DFT results

TaIr2RuSi2 [I4mm] / PBEsol (remark: doubtful: the average over energy may be far from the value at the Fermi level itself, and can even change the other way) / DOS within ~0.4 eV of E_F: 0.297 states/eV per atom
alpha′-Ag3In [Pm-3m], Li substituting for In, 1 in 8 / HSE06 / DOS within ~0.4 eV of E_F: 0.248 states/eV per atom
Rb2ThPbS4 [P2/m], neutral lead-on-thorium antisite defect, 32 atoms per supercell, pure elements as reference / HSE06 (remark: doubtful: it includes the strain energy of another functional's geometry) / E_form: 7.34 eV
CaPt2O4 [P42/mmc], antimony substituting for platinum, 1 of 8 replaced / PBEsol / energy of substitution: -1.89 eV